DFT (r2SCAN) gives an O atom (neighbours Ga at 1.89 Å (which has 4 O), Ga at 1.91 Å (4 O), Zn at 1.95 Å (4 O); 2.12 Å from the defect) at an O vacancy (charge +2; the missing O was bonded to 2 In and 1 Ga; nearest metals Ga at 2.0 Å, In at 2.4 Å, Zn at 2.8 Å, Ga at 2.8 Å and In at 2.8 Å) in a-InGaZnO4 (low density, 4.75 g/cc) (remark: such values missed their lab check; a learned potential made the glass; includes a lasting rearrangement of the glass) a quadrupole coupling C_Q of ¹⁷O of -5.64 MHz and a field-gradient asymmetry η of 0.84.
HSE06 on r2SCAN geometries gives an O atom (bonded to 2 Ga and 1 Zn; 2.66 Å from the defect) at interstitial H (charge -1; as H on metal; nearest metals Ga at 1.7 Å, Ga at 1.7 Å, Ga at 2.8 Å, Ga at 3.1 Å and Zn at 3.3 Å) in amorphous In-Ga-Zn oxide (In:Ga:Zn = 2:1:1) (remark: such values missed their lab check; a learned potential made the glass; usually not the lowest form at this charge; the sign means little, as η is near 1) a quadrupole coupling C_Q of ¹⁷O of -4.96 MHz.
DFT (r2SCAN) gives an O atom (bonded to 2 In and 1 Ga; to 3 In and 1 Ga without the defect; 3.34 Å from the defect) at interstitial H (charge -1; as a hydroxyl; nearest metals Zn at 2.4 Å, In at 2.7 Å, In at 2.8 Å, Ga at 2.8 Å and Ga at 3.0 Å) in a-In–Ga–Zn–O with cation ratio In:Ga:Zn = 1:3:2 (remark: such values missed their lab check; a learned potential made the glass; it may ionize in a larger cell; metals trap two of the electrons, and in HSE06 such forms are almost never as stable as charge +1) a quadrupole coupling C_Q of ¹⁷O of 4.58 MHz and a field-gradient asymmetry η of 0.74.
LAK on r2SCAN geometries gives an O atom (bonded to 1 In, 1 Ga and 1 Zn; 3.14 Å from the defect) at an O vacancy (charge 0; the missing O was bonded to 2 In and 1 Ga; nearest metals Ga at 1.5 Å, In at 1.8 Å, Zn at 3.2 Å, In at 3.3 Å and Zn at 3.4 Å) in a-In–Ga–Zn–O with cation ratio In:Ga:Zn = 5:1:6 (remark: such values missed their lab check; a learned potential made the glass; includes a lasting rearrangement of the glass) a quadrupole coupling C_Q of ¹⁷O of 2.77 MHz.
LAK on r2SCAN geometries predicts that an O atom (bonded to 4 In; 3.10 Å from the defect) at an O vacancy holding two H (charge +2; as one H on metal and a hydroxyl; the missing O was bonded to 4 In and 1 Zn; nearest metals Zn at 2.0 Å, In at 2.3 Å, In at 2.6 Å, In at 2.7 Å and In at 2.8 Å) in amorphous In-Zn-O with In:Zn = 5:1 (remark: such values missed their lab check; a learned potential made the glass) has a quadrupole coupling C_Q of ¹⁷O of -3.98 MHz.
LAK on r2SCAN geometries gives an O atom (bonded to 1 In, 1 Ga and 1 Zn; to 2 In, 1 Ga and 1 Zn without the defect; 3.52 Å from the defect) at interstitial H (charge -1; as a hydroxyl; nearest metals Ga at 2.5 Å, In at 2.6 Å, In at 2.7 Å, Ga at 2.8 Å and In at 3.1 Å) in a-In–Ga–Zn–O with cation ratio In:Ga:Zn = 4:1:1 (remark: such values missed their lab check; a learned potential made the glass; metals trap two of the electrons, and in HSE06 such forms are almost never as stable as charge +1; includes a lasting rearrangement of the glass) a quadrupole coupling C_Q of ¹⁷O of 4.54 MHz.
DFT (r2SCAN) gives an O atom (bonded to 1 In, 1 Ga and 2 Zn; 3.04 Å from the defect) at interstitial H (charge +1; as a hydroxyl; nearest metals Zn at 2.5 Å, Zn at 2.7 Å, In at 2.7 Å, Zn at 2.7 Å and Ga at 2.8 Å) in a-In–Ga–Zn–O with cation ratio In:Ga:Zn = 1:3:6 (remark: such values missed their lab check; a learned potential made the glass; includes a lasting rearrangement of the glass; the sign means little, as η is near 1) a quadrupole coupling C_Q of ¹⁷O of 2.61 MHz and a field-gradient asymmetry η of 0.98.